First-principles data

At the r²SCAN level, In2H2O2SeS (Pm, monoclinic) shows a lowest zone-center optical phonon frequency (negative if imaginary) of 65.24 cm^-1, an average electronic part of the relative permittivity of 4.676 and a static refractive index n(0) averaged over directions of 2.162.

According to PBEsol, ordered NaSn0.5Ge0.5Cl3 (R3, rhombohedral) has a formation energy of -1.31 eV/atom.

According to MACE-MPA-0 (machine-learned potential), La2In2Si3Ge (P3m1) has a G_VRH of 25.28 GPa, an aggregate Young's modulus Y (VRH) of 67.15 GPa, a highest zone-center phonon frequency of the computed cell of 285.8 cm^-1, a mixing energy relative to LaInSi2 and LaInGe2 in the P-3m1 structure of 14.96 meV atom⁻¹, a νH of 0.328 and a polycrystalline P-wave velocity of 4.159 km/s.

According to r²SCAN, Ga2Cr5Hf (P-4m2, tetragonal) (remark: without LO-TO splitting) has a maximum zone-center phonon frequency (no LO-TO splitting) of 352 cm^-1.